First-principles data

1. Hf<sub>2</sub>ZnN(0001) (P6<sub>3</sub>/mmc): RPBE (remark: on the Hf side of (0001), next to Hf) dissociation barrier of adsorbed CO (RPBE) 0.84 eV, RPBE transition-state energy for CO dissociation -1.329 eV, RPBE energy of CO fragments coadsorbed on neighboring sites -4.18 eV